{"formula": "D022 VAl3", "sg": "I4/mmm", "case": "+3.6% biaxial strain in the (001) plane, other dimensions held", "xc": "r2SCAN+rVV10", "density of states within about 0.2 eV of the Fermi level [states/eV per atom]": 0.233, "mean Fermi velocity [10⁵ m/s]": 1.941, "energy relative to the unstrained cell [meV/atom]": 36.81, "mean in-plane stress, positive in tension [GPa]": 10.52}
{"formula": "Sc6BiSb", "sg": "P-6m2", "xc": "SevenNet-l3i5 (machine-learned potential)", "remark": "without LO-TO splitting", "highest zone-center phonon frequency [cm-1]": 206}
{"formula": "HfTiN2", "sg": "P4/mmm", "xc": "PBEsol", "volume [Å³/atom]": 10.4}
{"formula": "CdZnTe2", "sg": "P3m1", "xc": "optB88-vdW", "calculated band gap [eV]": 0.59}
{"formula": "SnGe3", "sg": "P-6m2", "case": "+2% biaxial strain in the (0001) plane", "xc": "PBEsol", "volume [Å³/atom]": 26.5}
{"formula": "ordered Sn0.5Ge0.5S2", "sg": "Cmmm", "xc": "PBEsol", "density of states within about 0.2 eV of the Fermi level [states/eV per atom]": 0.166}
{"formula": "Ag2Se", "sg": "P212121", "case": "+1.5% biaxial strain in the (001) plane", "xc": "LDA", "remark": "doubtful: it relaxed to a cell whose proportions differ from the given one's by over 8%", "energy relative to the unstrained cell [meV/atom]": 2.507, "mean in-plane stress, positive in tension [GPa]": 1.454}
{"formula": "AgInCl4", "sg": "C2/m", "xc": "LDA (VWN)", "calculated band gap [eV]": 1.57}
{"formula": "galena (PbS)", "sg": "Fm-3m", "xc": "LDA", "bulk modulus [GPa]": 65, "experimental value": "bulk modulus = 52.8 GPa"}
{"formula": "CdCl2", "sg": "R-3m", "xc": "r2SCAN+D3(BJ)-ATM", "bulk modulus [GPa]": 21}
{"formula": "SnSi5Ge6", "sg": "P3m1", "xc": "PBE", "formation energy [eV/atom]": 0.07}
{"formula": "YLaAl2O6", "sg": "P-3m1", "xc": "PBE", "lowest optical phonon at the zone centre (negative if imaginary) [cm⁻¹]": 99.13}